Relaxed structures from a DFT study of these cases:
- HfCl4 adsorbed on a full inhibitor layer of aniline (bound by aniline + NH2* → C6H6N* + NH3; 3.8 per nm²) on aminated monoclinic HfO2(001), with 3.8 bridging NH2 and 3.8 bridging OH per nm²
- the reaction O-H* + HfCl4 → O-HfCl3* + HCl at a full inhibitor layer of aniline (bound by aniline + NH2* → C6H6N* + NH3; 3.8 per nm²) on aminated monoclinic HfO2(001), with 3.8 bridging NH2 and 3.8 bridging OH per nm²
- the reaction [C6H6N]* + HfCl4 → Cl* + [C6H6N]HfCl3 at a full inhibitor layer of aniline (bound by aniline + NH2* → C6H6N* + NH3; 3.8 per nm²) on aminated monoclinic HfO2(001), with 3.8 bridging NH2 and 3.8 bridging OH per nm²
- HfCl4 adsorbed on a full inhibitor layer of aniline (bound by aniline + NH2* → C6H6N* + NH3; 3.8 per nm²), less one molecule per cell, on aminated monoclinic HfO2(001), with 3.8 bridging NH2 and 3.8 bridging OH per nm²
- the reaction O-H* + HfCl4 → O-HfCl3* + HCl at a full inhibitor layer of aniline (bound by aniline + NH2* → C6H6N* + NH3; 3.8 per nm²), less one molecule per cell, on aminated monoclinic HfO2(001), with 3.8 bridging NH2 and 3.8 bridging OH per nm²
- the reaction N-H* + HfCl4 → N-HfCl3* + HCl at a full inhibitor layer of aniline (bound by aniline + NH2* → C6H6N* + NH3; 3.8 per nm²), less one molecule per cell, on aminated monoclinic HfO2(001), with 3.8 bridging NH2 and 3.8 bridging OH per nm²
- the reaction [C6H5N]H* + HfCl4 → [C6H5N]HfCl3* + HCl at a full inhibitor layer of aniline (bound by aniline + NH2* → C6H6N* + NH3; 3.8 per nm²), less one molecule per cell, on aminated monoclinic HfO2(001), with 3.8 bridging NH2 and 3.8 bridging OH per nm²

They can include metastable forms and reference structures, such as a clean host or a free molecule. Learned potentials proposed many of the starting structures, and made any amorphous part.

A slab (C18Cl4H36Hf33N8O64), relaxed in r2SCAN+rVV10 with the first 40 atoms held:
163
Lattice="10.179 0 0 0 10.3684 0 0 0 30" pbc="T T F"
H 9.373 1.047 6
H 4.284 1.05 6.001
H 4.287 6.232 6
H 9.374 6.232 6.001
H 3.098 2.048 6.49
H 8.188 2.046 6.488
H 3.101 7.231 6.486
H 8.187 7.23 6.488
N 3.767 1.36 6.815
N 8.857 1.359 6.814
N 3.769 6.543 6.813
N 8.856 6.543 6.814
O 4.429 3.962 7.258
O 9.518 3.962 7.258
O 4.428 9.146 7.258
O 9.518 9.146 7.258
H 0.518 0.019 7.366
H 5.608 0.019 7.365
H 0.519 5.203 7.365
H 5.607 5.203 7.37
O 1.145 0.739 7.639
O 6.234 0.739 7.64
O 1.146 5.925 7.638
O 6.234 5.923 7.642
Hf 2.993 4.974 8.156
Hf 8.082 4.974 8.157
Hf 2.992 10.159 8.157
Hf 8.082 10.158 8.157
Hf 5.071 2.413 8.383
Hf 10.161 2.412 8.382
Hf 5.071 7.597 8.383
Hf 10.16 7.596 8.383
O 1.775 3.385 8.637
O 6.864 3.384 8.637
O 1.775 8.568 8.637
O 6.864 8.569 8.637
O 3.574 1.24 9.471
O 8.664 1.239 9.47
O 3.574 6.424 9.47
O 8.663 6.423 9.471
O 4.035 3.894 9.774
O 9.128 3.896 9.775
O 4.042 9.085 9.77
O 9.128 9.079 9.779
O 0.786 1.683 10.321
O 5.869 1.702 10.334
O 0.788 6.866 10.32
O 5.866 6.883 10.331
Hf 2.462 2.775 10.657
Hf 7.558 2.775 10.658
Hf 2.467 7.96 10.65
Hf 7.547 7.968 10.662
Hf 4.71 0.222 11.111
Hf 9.788 0.223 11.114
Hf 4.698 5.402 11.105
Hf 9.782 5.414 11.106
O 1.307 4.288 11.377
O 6.415 4.299 11.359
O 1.316 9.476 11.368
O 6.432 9.517 11.356
O 3.127 6.516 12.043
O 8.221 6.524 12.03
O 3.13 1.337 12.06
O 8.214 1.333 12.067
O 3.614 3.842 12.333
O 8.713 3.835 12.34
O 3.63 9.025 12.307
O 8.723 9.041 12.352
O 0.356 0.88 12.998
O 5.42 0.86 13.039
O 5.429 6.031 12.993
O 0.345 6.074 13.003
Hf 2.037 4.94 13.265
Hf 7.158 4.956 13.254
Hf 2.077 10.138 13.254
Hf 7.153 10.139 13.3
Hf 4.276 2.402 13.73
Hf 9.353 2.365 13.734
Hf 4.298 7.576 13.687
Hf 9.404 7.616 13.727
O 6.037 8.574 13.924
O 5.955 3.504 14.044
O 0.924 8.672 14.047
O 0.859 3.468 14.053
O 2.707 6.457 14.6
O 7.845 6.464 14.565
O 2.678 1.264 14.664
O 7.761 1.29 14.66
O 3.154 3.931 14.899
O 8.265 3.929 14.923
O 3.23 9.137 14.872
O 8.287 9.154 14.962
O 10.053 1.728 15.71
O 4.888 1.899 15.738
O 4.974 6.974 15.673
O 10.094 6.996 15.734
Hf 6.782 7.905 15.905
Hf 1.648 2.767 15.975
Hf 6.695 2.852 16.005
Hf 1.746 7.88 15.964
H 0.855 0.006 16.139
Hf 3.792 0.196 16.242
Hf 3.769 5.38 16.214
Hf 8.877 5.4 16.202
Hf 8.672 0.285 16.389
O 5.65 9.675 16.385
O 0.577 4.462 16.618
O 0.472 9.616 16.621
O 5.612 4.496 16.77
H 6.188 10.346 16.879
H 6.271 5.206 17.046
O 7.397 6.371 17.035
O 7.194 1.301 17.145
H 1.17 5.119 17.06
O 2.402 6.407 17.143
O 2.208 1.158 17.206
H 3.806 3.097 17.534
N 3.004 3.73 17.531
N 2.938 9.054 17.526
H 8.826 3.096 17.615
N 8.168 3.876 17.613
N 7.869 8.945 17.641
H 8.707 8.38 17.805
H 3.483 8.357 18.024
H 5.542 7.609 18.097
Hf 1.536 10.108 18.575
Cl 9.73 1.23 18.711
Cl 4.901 1.176 18.811
H 0.641 3.797 18.879
C 2.777 4.065 18.908
C 7.116 8.88 18.878
C 7.86 4.107 19.002
H 8.498 6.169 19.035
C 5.915 8.164 18.951
H 4.872 4.389 19.31
Cl 0.452 8.078 19.297
H 7.23 2.095 19.37
C 1.5 4.081 19.469
C 8.094 5.346 19.607
H 3.898 0.997 19.669
C 3.866 4.416 19.716
C 7.381 3.069 19.806
H 4.244 7.524 20.133
C 5.165 8.1 20.117
C 7.563 9.485 20.053
H 8.499 10.018 20.055
Cl 2.372 0.395 20.729
C 1.311 4.45 20.794
C 3.671 4.78 21.042
C 7.816 5.553 20.951
C 7.111 3.273 21.152
H 0.305 4.452 21.198
C 6.819 9.42 21.225
C 5.609 8.742 21.265
H 8.006 6.531 21.38
C 2.393 4.806 21.587
H 4.532 5.046 21.643
H 6.73 2.448 21.744
C 7.318 4.519 21.733
H 7.199 9.909 22.115
H 5.026 8.699 22.177
H 2.244 5.094 22.621
H 7.103 4.678 22.783

A slab (C18Cl3H35Hf33N8O64), relaxed in r2SCAN+rVV10 with the first 40 atoms held:
161
Lattice="10.179 0 0 0 10.3684 0 0 0 30" pbc="T T F"
H 9.373 1.047 6
H 4.284 1.05 6.001
H 4.287 6.232 6
H 9.374 6.232 6.001
H 3.098 2.048 6.49
H 8.188 2.046 6.488
H 3.101 7.231 6.486
H 8.187 7.23 6.488
N 3.767 1.36 6.815
N 8.857 1.359 6.814
N 3.769 6.543 6.813
N 8.856 6.543 6.814
O 4.429 3.962 7.258
O 9.518 3.962 7.258
O 4.428 9.146 7.258
O 9.518 9.146 7.258
H 0.518 0.019 7.366
H 5.608 0.019 7.365
H 0.519 5.203 7.365
H 5.607 5.203 7.37
O 1.145 0.739 7.639
O 6.234 0.739 7.64
O 1.146 5.925 7.638
O 6.234 5.923 7.642
Hf 2.993 4.974 8.156
Hf 8.082 4.974 8.157
Hf 2.992 10.159 8.157
Hf 8.082 10.158 8.157
Hf 5.071 2.413 8.383
Hf 10.161 2.412 8.382
Hf 5.071 7.597 8.383
Hf 10.16 7.596 8.383
O 1.775 3.385 8.637
O 6.864 3.384 8.637
O 1.775 8.568 8.637
O 6.864 8.569 8.637
O 3.574 1.24 9.471
O 8.664 1.239 9.47
O 3.574 6.424 9.47
O 8.663 6.423 9.471
O 4.035 3.895 9.775
O 9.128 3.897 9.776
O 4.044 9.085 9.767
O 9.125 9.079 9.781
O 0.784 1.684 10.32
O 5.872 1.698 10.334
O 0.788 6.866 10.321
O 5.867 6.882 10.331
Hf 2.469 7.957 10.647
Hf 2.46 2.775 10.655
Hf 7.558 2.777 10.66
Hf 7.547 7.967 10.666
Hf 4.712 0.219 11.111
Hf 9.781 0.226 11.112
Hf 4.7 5.401 11.106
Hf 9.782 5.414 11.109
O 1.308 4.291 11.379
O 6.415 4.297 11.363
O 1.31 9.475 11.359
O 6.43 9.508 11.37
O 3.135 1.337 12.047
O 3.129 6.513 12.042
O 8.219 6.524 12.037
O 8.209 1.335 12.07
O 3.614 3.844 12.335
O 8.716 3.836 12.339
O 3.63 9.019 12.296
O 8.72 9.042 12.363
O 0.354 0.885 12.988
O 5.417 0.857 13.047
O 5.435 6.033 12.996
O 0.344 6.078 13.009
Hf 2.065 10.135 13.233
Hf 2.038 4.946 13.268
Hf 7.162 4.953 13.261
Hf 7.156 10.143 13.311
Hf 4.276 2.407 13.724
Hf 9.36 2.369 13.738
Hf 4.303 7.572 13.686
Hf 9.397 7.615 13.74
O 5.961 3.493 14.041
O 6.027 8.598 13.961
O 0.867 3.472 14.054
O 0.906 8.682 14.052
O 2.678 1.265 14.624
O 2.711 6.46 14.601
O 7.832 6.466 14.581
O 7.776 1.291 14.67
O 3.215 9.119 14.83
O 3.161 3.935 14.908
O 8.269 3.932 14.916
O 8.286 9.158 14.986
O 10.073 1.732 15.712
O 4.97 6.989 15.692
O 10.085 7.002 15.749
O 4.889 1.887 15.753
Hf 6.779 7.924 15.945
Hf 1.66 2.778 15.979
Hf 6.704 2.828 16
Hf 1.736 7.896 15.972
H 0.9 0.022 16.187
Hf 3.798 0.164 16.155
Hf 3.763 5.396 16.223
Hf 8.863 5.402 16.208
Hf 8.707 0.278 16.413
O 5.641 9.685 16.47
O 0.565 4.462 16.62
O 5.611 4.49 16.746
O 0.507 9.631 16.656
H 6.199 0.026 16.909
H 6.261 5.191 17.045
H 1.157 5.126 17.054
O 2.378 6.418 17.141
O 7.406 6.383 17.065
O 2.311 1.183 17.165
O 7.19 1.265 17.151
N 2.971 9.068 17.492
H 3.79 3.118 17.572
H 8.836 3.091 17.586
N 2.997 3.758 17.554
N 8.134 3.833 17.577
N 7.901 8.96 17.672
H 8.719 8.369 17.842
H 3.556 8.4 17.986
H 5.621 7.56 18.187
Hf 1.692 10.202 18.635
Cl 9.833 1.292 18.719
H 0.63 3.878 18.907
C 2.767 4.141 18.921
C 7.141 8.93 18.909
C 7.778 4.028 18.961
C 5.968 8.172 19.015
H 8.681 5.984 19.107
H 6.847 2.105 19.198
H 4.861 4.473 19.304
C 1.492 4.182 19.483
Cl 0.568 8.273 19.531
C 8.14 5.202 19.627
C 7.113 3.033 19.685
C 3.857 4.518 19.712
H 8.468 10.19 20.02
C 7.56 9.612 20.051
H 4.328 7.517 20.227
C 5.229 8.119 20.188
Cl 2.999 0.652 20.39
C 1.31 4.589 20.798
C 6.815 3.218 21.03
C 3.67 4.92 21.028
C 7.825 5.393 20.966
H 0.308 4.603 21.206
C 6.832 9.551 21.234
C 5.659 8.814 21.311
H 8.114 6.32 21.448
H 6.293 2.434 21.565
C 2.395 4.964 21.577
H 4.533 5.2 21.618
C 7.164 4.398 21.675
H 7.194 10.093 22.1
H 5.084 8.78 22.228
H 2.25 5.28 22.603
H 6.925 4.541 22.723

A slab (C18H36Hf32N8O64), relaxed in r2SCAN+rVV10 with the first 40 atoms held:
158
Lattice="10.179 0 0 0 10.3684 0 0 0 30" pbc="T T F"
H 9.373 1.047 6
H 4.284 1.05 6.001
H 4.287 6.232 6
H 9.374 6.232 6.001
H 3.098 2.048 6.49
H 8.188 2.046 6.488
H 3.101 7.231 6.486
H 8.187 7.23 6.488
N 3.767 1.36 6.815
N 8.857 1.359 6.814
N 3.769 6.543 6.813
N 8.856 6.543 6.814
O 4.429 3.962 7.258
O 9.518 3.962 7.258
O 4.428 9.146 7.258
O 9.518 9.146 7.258
H 0.518 0.019 7.366
H 5.608 0.019 7.365
H 0.519 5.203 7.365
H 5.607 5.203 7.37
O 1.145 0.739 7.639
O 6.234 0.739 7.64
O 1.146 5.925 7.638
O 6.234 5.923 7.642
Hf 2.993 4.974 8.156
Hf 8.082 4.974 8.157
Hf 2.992 10.159 8.157
Hf 8.082 10.158 8.157
Hf 5.071 2.413 8.383
Hf 10.161 2.412 8.382
Hf 5.071 7.597 8.383
Hf 10.16 7.596 8.383
O 1.775 3.385 8.637
O 6.864 3.384 8.637
O 1.775 8.568 8.637
O 6.864 8.569 8.637
O 3.574 1.24 9.471
O 8.664 1.239 9.47
O 3.574 6.424 9.47
O 8.663 6.423 9.471
O 4.039 3.897 9.774
O 9.128 3.898 9.775
O 4.039 9.082 9.774
O 9.128 9.082 9.774
O 0.781 1.693 10.33
O 5.871 1.691 10.328
O 0.781 6.877 10.33
O 5.871 6.876 10.329
Hf 2.464 2.777 10.657
Hf 7.553 2.776 10.655
Hf 2.464 7.96 10.656
Hf 7.554 7.959 10.657
Hf 4.698 0.223 11.11
Hf 9.788 0.222 11.11
Hf 4.699 5.406 11.11
Hf 9.789 5.407 11.111
O 1.326 4.307 11.364
O 6.412 4.301 11.368
O 1.323 9.486 11.366
O 6.413 9.487 11.366
O 3.129 1.334 12.045
O 8.218 1.334 12.045
O 3.128 6.517 12.048
O 8.219 6.518 12.044
O 3.627 3.84 12.333
O 8.715 3.841 12.333
O 3.625 9.023 12.329
O 8.716 9.023 12.331
O 0.334 0.859 13.019
O 5.428 0.864 13.018
O 0.337 6.046 13.023
O 5.429 6.047 13.015
Hf 2.057 4.946 13.273
Hf 7.148 4.949 13.27
Hf 2.058 10.132 13.269
Hf 7.146 10.131 13.268
Hf 4.288 2.402 13.719
Hf 9.376 2.402 13.714
Hf 4.283 7.582 13.715
Hf 9.381 7.59 13.72
O 0.91 3.439 14.006
O 5.992 3.456 14.029
O 0.904 8.641 14.029
O 5.987 8.638 14.019
O 2.717 1.273 14.606
O 7.799 1.277 14.605
O 2.709 6.459 14.614
O 7.809 6.46 14.602
O 3.196 3.94 14.91
O 8.282 3.94 14.914
O 3.196 9.122 14.903
O 8.277 9.126 14.905
O 4.959 7.001 15.743
O 4.958 1.825 15.763
O 10.041 1.834 15.755
O 10.048 7.023 15.773
Hf 1.682 2.751 15.974
Hf 6.764 2.763 15.984
Hf 6.757 7.943 15.972
Hf 1.689 7.951 15.996
Hf 3.755 0.207 16.234
Hf 8.836 0.23 16.224
Hf 3.752 5.412 16.235
Hf 8.843 5.412 16.23
O 0.561 4.469 16.615
O 5.636 4.45 16.672
O 5.629 9.628 16.669
O 0.539 9.657 16.659
H 1.183 5.169 16.947
H 1.158 0.006 16.971
H 6.26 5.152 16.998
H 6.254 10.332 16.988
O 2.303 1.217 17.118
O 7.397 1.225 17.126
O 2.328 6.415 17.143
O 7.399 6.413 17.113
H 8.947 8.29 17.347
H 3.858 3.113 17.382
H 8.938 3.103 17.436
N 3.076 3.749 17.536
N 8.181 8.938 17.528
N 8.185 3.778 17.567
N 2.982 9.015 17.569
H 3.64 8.327 17.92
H 2.458 9.342 18.373
C 2.818 3.667 18.926
C 7.959 8.856 18.921
H 6.43 0.001 19.033
C 7.88 3.721 18.954
H 1.089 4.956 18.958
H 6.639 5.48 19.022
H 9.477 7.355 19.189
H 9.101 1.976 19.271
H 4.515 2.39 19.276
C 1.748 4.329 19.538
C 7.041 4.649 19.582
C 6.998 9.632 19.579
C 8.439 2.701 19.735
C 3.656 2.882 19.729
C 8.722 7.962 19.684
C 1.517 4.181 20.899
C 6.77 4.545 20.939
C 6.801 9.49 20.947
C 8.523 7.829 21.049
C 8.167 2.605 21.091
C 3.431 2.753 21.09
H 0.664 4.681 21.343
H 6.12 5.28 21.399
H 6.055 10.107 21.435
H 9.122 7.12 21.608
H 8.618 1.805 21.666
H 4.111 2.156 21.685
C 2.351 3.395 21.685
C 7.323 3.525 21.703
C 7.552 8.589 21.691
H 2.163 3.29 22.746
H 7.11 3.453 22.763
H 7.387 8.482 22.756

A slab (C18Cl3H35Hf33N8O64), relaxed in r2SCAN+rVV10 with the first 40 atoms held:
161
Lattice="10.179 0 0 0 10.3684 0 0 0 30" pbc="T T F"
H 9.373 1.047 6
H 4.284 1.05 6.001
H 4.287 6.232 6
H 9.374 6.232 6.001
H 3.098 2.048 6.49
H 8.188 2.046 6.488
H 3.101 7.231 6.486
H 8.187 7.23 6.488
N 3.767 1.36 6.815
N 8.857 1.359 6.814
N 3.769 6.543 6.813
N 8.856 6.543 6.814
O 4.429 3.962 7.258
O 9.518 3.962 7.258
O 4.428 9.146 7.258
O 9.518 9.146 7.258
H 0.518 0.019 7.366
H 5.608 0.019 7.365
H 0.519 5.203 7.365
H 5.607 5.203 7.37
O 1.145 0.739 7.639
O 6.234 0.739 7.64
O 1.146 5.925 7.638
O 6.234 5.923 7.642
Hf 2.993 4.974 8.156
Hf 8.082 4.974 8.157
Hf 2.992 10.159 8.157
Hf 8.082 10.158 8.157
Hf 5.071 2.413 8.383
Hf 10.161 2.412 8.382
Hf 5.071 7.597 8.383
Hf 10.16 7.596 8.383
O 1.775 3.385 8.637
O 6.864 3.384 8.637
O 1.775 8.568 8.637
O 6.864 8.569 8.637
O 3.574 1.24 9.471
O 8.664 1.239 9.47
O 3.574 6.424 9.47
O 8.663 6.423 9.471
O 4.038 3.894 9.777
O 9.127 3.898 9.775
O 4.04 9.081 9.774
O 9.13 9.081 9.773
O 0.781 1.697 10.331
O 5.873 1.687 10.323
O 0.778 6.882 10.331
O 5.874 6.87 10.323
Hf 2.464 2.778 10.662
Hf 7.552 2.773 10.652
Hf 2.462 7.966 10.658
Hf 7.553 7.961 10.655
Hf 4.699 0.222 11.111
Hf 9.796 0.218 11.109
Hf 4.698 5.407 11.107
Hf 9.786 5.41 11.108
O 1.328 4.312 11.356
O 6.403 4.288 11.372
O 1.335 9.499 11.364
O 6.413 9.488 11.364
O 8.223 1.335 12.045
O 3.127 6.519 12.043
O 8.221 6.522 12.039
O 3.127 1.334 12.063
O 3.624 3.841 12.349
O 8.708 3.845 12.333
O 3.627 9.027 12.334
O 8.719 9.029 12.326
O 0.341 0.858 13.018
O 5.437 0.876 13.008
O 0.337 6.044 13.016
O 5.434 6.056 12.995
Hf 7.137 4.944 13.267
Hf 2.06 4.959 13.261
Hf 2.074 10.144 13.286
Hf 7.149 10.129 13.272
Hf 4.29 2.386 13.738
Hf 9.36 2.389 13.699
Hf 4.285 7.576 13.715
Hf 9.383 7.594 13.711
O 0.906 3.447 13.992
O 0.935 8.619 13.992
O 5.996 8.621 14.003
O 5.96 3.494 14.066
O 7.797 1.28 14.606
O 2.724 6.445 14.603
O 7.806 6.458 14.583
O 2.707 1.275 14.665
O 3.175 3.937 14.948
O 8.262 3.924 14.924
O 3.237 9.138 14.922
O 8.287 9.135 14.895
O 4.982 1.792 15.706
O 10.054 1.833 15.697
O 4.953 6.949 15.729
O 10.026 7.04 15.752
Hf 1.622 2.822 15.931
Hf 1.695 7.944 15.947
Hf 6.765 7.91 15.946
Hf 6.748 2.77 16.024
Hf 8.842 0.244 16.23
Hf 8.814 5.407 16.215
Hf 3.811 0.213 16.295
Hf 3.75 5.369 16.274
O 0.524 4.523 16.527
O 0.554 9.649 16.581
O 5.652 9.59 16.61
O 5.586 4.413 16.772
H 1.14 5.22 16.89
H 1.114 10.332 17.005
H 6.255 10.274 17.003
O 7.396 1.214 17.121
H 6.222 5.123 17.074
O 2.295 6.411 17.091
O 7.337 6.375 17.088
O 2.275 1.263 17.167
H 9.009 8.287 17.241
N 8.207 8.874 17.474
H 8.851 3.086 17.637
N 8.16 3.838 17.625
N 2.941 8.977 17.551
N 2.804 3.781 17.725
H 3.619 8.294 17.875
H 2.412 9.228 18.381
Cl 4.635 1.06 18.808
C 2.674 4.579 18.903
C 8.141 8.878 18.888
Hf 2.491 2.192 18.999
C 7.738 3.981 18.998
H 6.041 9.294 19.001
Cl 0.118 1.571 19.055
H 0.522 4.422 19.052
H 4.813 4.837 19.135
H 0.043 8.387 19.135
H 7.192 1.92 19.216
H 8.262 6.066 19.173
C 1.426 4.792 19.522
C 3.834 5.076 19.542
C 9.291 8.622 19.646
C 6.951 9.148 19.563
C 7.241 2.881 19.705
C 7.86 5.197 19.675
C 1.34 5.506 20.713
C 3.727 5.819 20.706
C 6.927 9.235 20.949
C 6.829 3.009 21.024
C 7.458 5.319 21.001
C 9.261 8.697 21.03
H 0.368 5.643 21.173
H 4.629 6.195 21.172
C 2.482 6.038 21.294
Cl 2.71 2.052 21.379
H 5.992 9.469 21.446
H 6.431 2.142 21.538
H 7.572 6.279 21.493
H 10.171 8.519 21.593
C 6.926 4.23 21.68
C 8.082 9.024 21.692
H 2.412 6.599 22.217
H 6.604 4.327 22.71
H 8.063 9.103 22.772
